Simulation summary

With r2SCAN+rVV10//rev-vdW-DF2, we obtain for the reaction Rh(hfac)(CO)2* → Rh(hfac)(CO)* + CO* on Rh(100) (hfac: hexafluoroacetylacetonate) (remark: this method puts whole depositions too far uphill) a ΔrE for separately adsorbed species of -0.05 eV.
With DFT-r2SCAN, we obtain for an O atom (bonded to 2 In and 2 Ga; to 2 In and 1 Ga without the defect; 2.53 Å from the defect) at an O vacancy holding two H (charge 0; as two H on metals; the missing O was bonded to 2 In and 2 Ga; nearest metals In at 1.9 Å, Ga at 2.1 Å, In at 2.1 Å, Ga at 2.9 Å and Ga at 3.4 Å) in amorphous oxide of In and Ga in the atomic ratio 2:1 (remark: such values missed their lab check; a learned potential made the glass; includes a lasting rearrangement of the glass) a ¹⁷O C_Q of 4.10 MHz and an electric field gradient asymmetry parameter of 0.38.
Calculations on C substituting for Si close to the interface of SiO2 with the polar 4H-SiC surfaces (0.9 Å into the amorphous SiO2 from interface 2, the C face, (000-1), of 4H-SiC against SiO2, at a site bonded to 1 C + 3 O) with HISS (remark: one site in one model; shallow levels aren't counted) yield an energetically favored charge state across the whole 4H-SiC bandgap of 0.00 e.
With DFT-r2SCAN, we obtain for an O atom (bonded to 3 Ga; 3.02 Å from the defect) at interstitial H (charge +1; as a hydroxyl; nearest metals Ga at 2.5 Å, Ga at 2.5 Å, Ga at 2.8 Å, Ga at 2.9 Å and Ga at 3.2 Å) in amorphous Ga2O3 (a-Ga2O3) (remark: such values missed their lab check; a learned potential made the glass; includes a lasting rearrangement of the glass) a ¹⁷O C_Q of 5.87 MHz and an electric field gradient asymmetry parameter of 0.36.
With RPBE ΔSCF on r2SCAN+rVV10 geometries, we obtain for a C atom (in CH3; bonded to 3 H, and to 3 Ta of the surface) of the adsorbed product of the step GaMe3 → GaMe2* + Me* on adsorbate-free Ta (110) facet (adsorbate coverage of 0.81 per nm²) (remark: not checked against measurements; the product may have lower forms) a chemical shift ΔEb of the C 1s core level, vacuum-referenced by adding the adsorbate-free surface's work function, relative to C bound to 3 H and Ga in an isolated Ga(CH3)3 molecule of -0.63 eV.
With r2SCAN+rVV10, we obtain for a single Co adatom on one layer of pseudomorphic Ru on Pt(111) (remark: this method missed its lab check on metal adatoms; the slab's magnetism may be an artefact; the added element's arrangement is assumed) an adsorption energy relative to the free atom (negative = bound) of -4.586 eV.
With RPBE//r2SCAN+rVV10, we obtain for the reaction Hf* + 4 F* + Si(CH3)3(OCH3)(g) → Hf vacancy + HfF3(OCH3)(g) + SiF(CH3)3(g) at a top Hf atom (originally bonded to 6 F; already out on the surface, 6.3 Å from its lattice site) on fluorinated monoclinic HfO2(-111) surface at a F coverage of 18.3 nm⁻² (rebuilt surface structure, A_cell = 1.31 nm²) (remark: r2SCAN+rVV10 missed its lab check on which materials etch; the surface has many rebuilt forms, and lower ones may exist; the surface is metastable, as it has a lower form) a total reaction energy per atom removed of 0.70 eV.
With DFT-HSE06, we obtain for near-interface Zn_Hf in an a-HfO2/a-InGa3Zn2O8 stack (at a depth of 1.3 Å in amorphous HfO2 from interface 2, 6-fold coordinated by O) (remark: one site in one model; involves a charge at which the stack's own anions bond to each other; not converged with the cell's size; this method missed its lab check) a trap energy ET − EV for the +2/-2 transition, with respect to the a-InGa3Zn2O8 valence band of 1.44 eV, a (+2/-2) charge transition level below the CBM of amorphous InGa3Zn2O8 of 1.42 eV, a trap energy ET − EV for the +2/-2 transition, with respect to the a-HfO2 valence band of 1.36 eV and a (+2/-2) charge transition level below the CBM of amorphous HfO2 of 4.19 eV.
With LAK ΔSCF on r2SCAN geometries, we obtain for an In atom (with a share of the trapped electrons; neighbours O at 2.12, 2.18, 2.25 and 2.41 Å; nearest metal In at 2.84 Å; 1.97 Å from the defect) at an O vacancy with one H 2.5 Å away (charge -1; as H on metal; the missing O was bonded to 4 In; the metals nearest to the vacant site are In at 1.9 Å, In at 2.0 Å, In at 2.5 Å, In at 2.7 Å and Ga at 3.6 Å) in amorphous InGaZnO4 of low density (5.53 g/cm³) (remark: not checked against measurements; a learned potential made the glass; metals trap two of the electrons, and in HSE06 such forms are almost never as stable as charge +1; includes a lasting rearrangement of the glass; without the cell's charged background, about 0.2 eV higher per unit of positive charge) an In 3d core-level binding energy shift relative to the In average in the defect-free film of -0.30 eV.
With r2SCAN+rVV10, we obtain for the etch step CH3F(g) → CH3 (near the surface, with no covalent bond to it) + F (on 2 Mo) (CH3F breaking its C-F bond) on monolayer MoS2, with one top S in 16 missing (1.40 nm² cell) a scissile F–C bond length in the transition structure of 1.84 Å and a lower bound for the imaginary wavenumber at the transition state of 554 cm⁻¹.
With optB88-vdW//rev-vdW-DF2, we obtain for CH3OH* on Al-terminated D0₂₃ (tI16) ZrAl3(110) (remark: the same calculation in rev-vdW-DF2 missed its lab check on binding energies) a harmonic-oscillator adsorption free energy at 10 Pa, 200 °C of 0.38 eV, a harmonic-oscillator adsorption free energy at 10 Pa, 300 °C of 0.61 eV and a harmonic-oscillator adsorption free energy at 10 Pa, 400 °C of 0.84 eV.
With r2SCAN+rVV10, we obtain for a C atom (bonded to O and 2 C; one of 2 alike) of intact adsorbed acetylacetone (enol) on hydroxylated m-HfO2(-111) with 2.3 terminal OH, 2.3 bridging OH and 2.3 H2O per nm² (adsorbate coverage of 0.76 per nm²) (remark: at best metastable, as a reacted form is lower) a C–O bond length of 1.26 Å, a d_min(C–C) of 1.42 Å, a maximum bond distance r_max(C–C) of 1.49 Å and a z − z(top heavy atom of the adsorbate-free surface) of 1.3 Å.
With HISS, we obtain for a phosphorus dopant on a sulfur site (PS) in zinc-blende ZnS [F-43m, No. 216] (M_tot = 1 μ_B at q = 0, M_tot = 0 μ_B at q = -1) (remark: such values missed their lab check) an Eem for electron capture at q = 0 (vertical, if radiative) of 2.13 eV, a vertical optical ionization energy, electron to the conduction band, initial charge state -1 of 3.33 eV, a vertical emission energy for radiative capture of a hole by the defect in charge state -1 of 0.60 eV and a vertical absorption energy for exciting a valence band electron to the defect at charge 0 of 1.80 eV.
Calculations on the reaction MoH2(EtCp)2* → MoH(EtCp)2* + H* on Mo(110) precovered with 9.1 CO per nm² (supercell area of 1.75 nm²) with r2SCAN+rVV10//rev-vdW-DF2 (remark: the same calculation in rev-vdW-DF2 missed its lab check on clean surfaces' barriers; an adsorbate's ring lies on the surface, and has nearly left its metal; an adsorbed state may be short-lived) yield an activation energy (Ea) relative to the adsorbed reactant state of 0.38 eV.
Calculations on the aqueous cleavage of the In-N bond of In(OH)F(H2O)-NHIn(OH)2(H2O) (a cluster model of InN) by HCl (3 further explicit waters, etchant at 1 mol/L, its parts already together, a path on which the metal first binds the new group) with r2SCAN-D4/SMD//B3LYP-D4 (remark: this method missed its lab check; includes the metal's uptake of water; the metal may hold too few waters; forms with a further bridge, which can be much lower, were left out) yield a G_rel of the reactant complex (RC) at 25 °C, with the infinitely separated reactants set to zero of -95.4 kJ/mol, a Gibbs free energy of the intermediate (bond intact, new non-water ligand on the metal) relative to the separated reactants at 25 °C of -114.6 kJ/mol, a ΔG(separated reactants → TS2) for In–N bond cleavage with transfer of hydrogen at 25 °C of -55.7 kJ/mol and a relative Gibbs energy of the post-reaction complex (25 °C, separated reactants as zero) of -127.5 kJ/mol.
Calculations on B on Ga's site next to Li on Ga's site in wurtzite GaN [P63mc] (net spin 0 μB at charge 0 and 1 μB at charge -1) with DFT-HSE06 (remark: the same atoms are lower as another defect; a lower electronic state was found; the carrier changes its orbital on the way; one vibration describes it poorly; from an extrapolated curve; such barriers missed their lab check, and real ones can be far lower) yield a height of the crossing point above the initial-state minimum in the configuration coordinate diagram, electron capture at q = 0 of 0.14 eV.
With r2SCAN + one-dimensional multiphonon theory with HSE06 coupling, we obtain for a cobalt dopant on an yttrium site (CoY) in C-type yttrium sesquioxide (Y site type: 6 × O at mean 2.28 Å, spin polarization 3 μB at q = +1 and 4 μB at q = 0, metastable minimum used for q = +1) (remark: the same atoms are lower as another defect; the host also self-traps holes; from an extrapolated curve; near or past the s-wave limit, so it only shows fast capture; such values missed their lab check badly, and real capture can be far faster) a σp(T = 300 K) for direct multiphonon capture of a hole at a defect of charge 0 of 9.9e-15 cm².
With r2SCAN+rVV10, we obtain for one He atom in non-crystalline Hf2Si2O5N2 (static geometry at the minimum-energy site of one simulation cell, centre 2.6 Å from the closest atom of the guest-free glass, closest contact He···O = 2.64 Å) (remark: a learned potential made the glass) a highest harmonic vibrational wavenumber of the guest in the rigid glass of 280 cm⁻¹, a 2nd highest harmonic vibrational wavenumber of the guest in the rigid glass of 140 cm⁻¹ and a 3rd highest guest harmonic frequency in the frozen-host approximation of 100 cm⁻¹.
Calculations on an In atom (neighbours O at 2.14, 2.16, 2.16, 2.21, 2.34 and 2.39 Å; nearest metal Zn at 3.07 Å; 2.65 Å from the defect) at interstitial H (charge +1; as a hydroxyl; nearest metals In at 2.5 Å, In at 2.6 Å, In at 2.6 Å, In at 2.7 Å and Ga at 2.8 Å) in amorphous 4:1:1 indium-gallium-zinc oxide with DFT-r2SCAN (remark: such values missed their lab check, which had only other elements; a learned potential made the glass) yield a ¹¹⁵In nuclear quadrupole coupling constant (C_Q) of 243 MHz and an electric field gradient asymmetry parameter of 0.50.
With DFT-HSE06, we obtain for Ag on Ga's site in luzonite Ga3AlAs4 [P-43m] (an ordered alloy) a zero-phonon line (ZPL) for electron capture at q = -1 of 0.92 eV, a relaxation energy for electron capture in charge state -1 of 0.11 eV, an average phonon energy ⟨ħω⟩ for electron trapping at a defect of charge -1 of 26 meV, a S (Huang–Rhys, lower bound) for e⁻ capture at q = -1 of 4.2, a classical activation energy for non-radiative electron capture by a centre of charge -1 of 1.53 eV and a luminescence band maximum for radiative capture of an electron by the defect with charge -1 of 0.82 eV.
Calculations on adsorbed atomic N on amorphous SiO2 surface with Si-CH3 species at an areal density of 4.1 nm⁻² (adsorbate coverage of 0.69 per nm²) with r2SCAN on r2SCAN+rVV10 geometries (remark: one small patch, and a learned potential made the glass; at best metastable, as a reacted form is lower; a bond of the surface opens) yield an adsorbate-induced VL shift vs. the surface before adsorption of 0.07 eV.
Calculations on an O atom (neighbours Zn at 1.92 Å (which has 4 O), Zn at 1.98 Å (5 O), In at 2.07 Å (6 O)) in amorphous oxide of In and Zn in the atomic ratio 1:2 (defect-free, melt-quenched sample 3, broadened by 1 eV, energy scale aligned to the experimental peak of ZnO) with r2SCAN with a full core hole (remark: not checked against measurements; a learned potential made the glass) yield a X-ray absorption cross-section σ at O K-edge peak 1 of 3 of 1.22 Mb, an absolute height of the 2nd of 3 peaks in the oxygen K-edge absorption spectrum of 0.59 Mb and an O K-edge XAS peak height (absolute cross section, 3rd of 3 peaks) of 0.49 Mb.
Calculations on a gain peak (mostly the C-H stretch of CH bonded to two C) in the infrared difference spectrum (after less before, reacting groups only, field normal to the surface, 20 cm-1 line width) of the step Si-H* + Ir(acac)3 → Si-Ir(acac)2* + Hacac on Si(100)-(2×1), with one H on each dimer atom (1.2 nm² cell) with r2SCAN+rVV10 (remark: the product may have lower forms) yield a harmonic vibrational wavenumber ν̃ of 3178 cm⁻¹.
Calculations on the conversion of surface-bound N2H4 to surface-bound NH2NH and one H adatom on Ru(10-15) with acac preadsorbed at an areal density of 1.8 nm⁻² (1.69 nm² cell, acac: acetylacetonate) with optB88-vdW//rev-vdW-DF2 (remark: the same calculation in rev-vdW-DF2 missed its lab check on clean surfaces' barriers; any barrier to entering the layer is left out) yield a transition-state level on the energy profile, with the gas-phase reactant as zero of -1.51 eV.